{"compound": "rhombohedral Cu7O4", "space_group": "R-3m", "method": "r2SCAN meta-GGA", "energy of formation [eV per atom]": -0.47}
{"compound": "ScHfCo6B4", "space_group": "Pmmm", "method": "r2SCAN meta-GGA", "remark": "the magnetic order is undecided", "net moment [μB per atom]": 0.01}
{"compound": "triclinic CdSnP8O22", "space_group": "P-1", "method": "r2SCAN meta-GGA", "volume [Å³ per atom]": 13.9}
{"compound": "rhombohedral CdSnTe2", "space_group": "R3m", "method": "HSE06+D3", "volume [Å³ per atom]": 33.0}
{"compound": "trigonal ZnGeN2", "space_group": "P3m1", "method": "a calculation of effective masses (r²SCAN on HSE06's structure, without spin-orbit coupling)", "holes' distance to the next band at their edge [eV]": 0.65}
{"compound": "tetragonal SrY2Te4", "space_group": "I-42d", "method": "r²SCAN+rVV10", "bulk modulus [GPa]": 29}
{"compound": "tetragonal LaNiSi(103) surface", "space_group": "I41md", "system": "spin-unpolarized", "method": "r2SCAN meta-GGA", "surface energy [J/m²]": 1.30}
{"compound": "tetragonal NdOsGeSi2(105) surface", "space_group": "I4mm", "method": "r2SCAN meta-GGA", "surface energy [J/m²]": 1.48}
{"compound": "2H-WS2", "system": "scheme: MBD-FI, parts: layers", "method": "HSE06+TS (on r²SCAN+rVV10's structures)", "exfoliation energy in HSE06+TS [meV/Å²]": 34.6}
{"compound": "hexagonal Mo2AlC", "space_group": "P-6m2", "method": "r2SCAN meta-GGA", "bulk modulus [GPa]": 218}
{"compound": "triclinic Ag5CuV2O8(11-2) surface", "space_group": "P1", "method": "r2SCAN meta-GGA", "surface energy [J/m²]": 0.53}
{"compound": "ZnSc4Hf(AsO4)6", "space_group": "Imm2", "system": "(010) surface", "method": "r2SCAN meta-GGA", "surface energy [J/m²]": 0.69}
{"compound": "trigonal InGaSe3", "space_group": "P31c", "method": "r²SCAN+rVV10", "barrier to sliding [meV/Å²]": 0.49}
{"compound": "monoclinic Sc16Pt7Ge8", "space_group": "Pm", "method": "r2SCAN meta-GGA", "remark": "the magnetic order is undecided", "net moment [μB per atom]": 0.04}
{"compound": "Sc2SnSe4", "space_group": "Pnma", "method": "r²SCAN+rVV10", "density [g/cm³]": 5.14, "energy above competing phases [meV/atom]": 33, "cohesive energy [eV/atom]": 4.76}
{"compound": "orthorhombic Rh3SbTe2", "space_group": "Cmcm", "method": "r²SCAN+rVV10", "density [g/cm³]": 9.75, "energy above competing phases [meV/atom]": 41, "states at Fermi level [per eV per atom]": 0.51}
{"compound": "NiV3O6", "space_group": "R-3", "method": "r2SCAN meta-GGA", "net moment [μB per atom]": 0.30}
{"compound": "cubic ordered Mg0.75Cd0.25S", "space_group": "P-43m", "method": "r2SCAN meta-GGA", "net moment [μB per atom]": 0.00}
{"compound": "monoclinic RbTl3Cr2V2Cl12", "space_group": "Pm", "method": "HSE06 hybrid DFT", "computed band gap [eV]": 3.12}
{"compound": "rhombohedral HgW2Te4", "space_group": "R-3m", "method": "HSE06+D3", "computed band gap [eV]": 1.16}
{"compound": "monoclinic NaAg16Hg6TcSi8O32", "space_group": "C2", "method": "r2SCAN meta-GGA", "remark": "the magnetic order is undecided", "net moment [μB per atom]": 0.06}
{"compound": "trigonal CaMgAlPN4(10-11) surface", "space_group": "P31", "method": "r2SCAN meta-GGA", "remark": "may be polar", "surface energy [J/m²]": 2.06}
{"compound": "orthorhombic YGe2VTe6", "space_group": "Fdd2", "method": "r2SCAN meta-GGA", "volume [Å³ per atom]": 32.9}
{"compound": "trigonal Li2Zn11Ni9Mn2O24", "space_group": "P-3m1", "method": "r²SCAN+U", "remark": "the magnetic order is undecided", "largest atomic moment [μB]": 4.20, "magnetisation [T]": 0.05, "lead of parallel spins over the best other order [meV per magnetic atom]": -7}